First-principles data

When Mo on Hf's site in monoclinic HfO2 (P21/c) (charge -2, spin 1, about C1 symmetry, nucleus: Hf with 7 O at 2.03 to 2.25 Å, 3.16 Å from the atom with the most spin) is calculated with DD-PBE0 on HSE06 geometries (remark: this charge is never the stable one), the Voronoi spin population of the atom is -0.004 electrons. We ran HSE06 hybrid DFT on the C(Si)–Sn(Si) center in low quartz (silica) (charge +1, spin 1/2, about C1 symmetry, nucleus: Si with 4 O at 1.61 to 1.62 Å, 3.44 Å from the atom with the most spin) and found that its Voronoi spin population of the atom is 0.000 electrons. We ran PBEsol on HSE06 geometries on the Au(Si)–F(i) center in diamond cubic silicon (charge 0, spin 1, about Cs symmetry, nucleus: Si with 4 Si at 2.34 to 2.36 Å, 3.73 Å from the atom with the most spin, mean of 2 alike) (remark: the ground state is unsure) and found that its Voronoi spin population of the atom is 0.040 electrons. We ran HSE06 hybrid DFT on the O(C)–V(C) center in 4H-silicon carbide (P6_3mc) (4H polytype, charge +1, spin 1/2, on the hexagonal site of C and the quasi-cubic site of C, about Cs symmetry, nucleus: Si with 2 C at 2.02 to 2.03 Å and 3 Si at 2.35 to 2.63 Å, 2.62 Å from the atom with the most spin) and found that its Voronoi spin population of the atom is 0.102 electrons, its atomic s spin population ρs (PAW sphere) is -0.010 electrons and its d-orbital spin population in the atom's PAW sphere is 0.030 electrons.